DFT results

According to HSE06, Ga substituting for Al paired with Li substituting for Al in 2H-aluminum nitride (charge -1, spin 1/2, about Cs symmetry, nucleus: Li with 4 N at 1.95 to 2.36 Å, part of the defect, 2.36 Å from the atom with the most spin) has an A(⁷Li) principal value (smallest in magnitude) of -1.97 MHz, an intermediate-magnitude principal value of the ⁷Li hyperfine tensor of -9.74 MHz and a ⁷Li A-tensor eigenvalue with the largest absolute value of -9.92 MHz.